DFT results

r²SCAN run on CuPdO2 (Pmna) finished: rms displacement along one axis at 298 K (Cu) = 0.079 Å, rms displacement along one axis at 298 K (Pd) = 0.069 Å, rms displacement along one axis at 298 K (O) = 0.079 Å
r2SCAN+U run on Ca2MnO4 (I41/acd) finished: rms displacement along one axis at 298 K (Ca) = 0.084 Å, rms displacement along one axis at 298 K (Mn) = 0.053 Å, rms displacement along one axis at 298 K (O) = 0.084 Å
r2SCAN+U run on ZnMnO2 (I-42d) finished: rms displacement along one axis at 298 K (Zn) = 0.091 Å, rms displacement along one axis at 298 K (Mn) = 0.095 Å, rms displacement along one axis at 298 K (O) = 0.091 Å
r²SCAN run on Co6GaAl5 (Cmmm) finished: rms displacement along one axis at 298 K (Co) = 0.058 Å, rms displacement along one axis at 298 K (Ga) = 0.060 Å, rms displacement along one axis at 298 K (Al) = 0.062 Å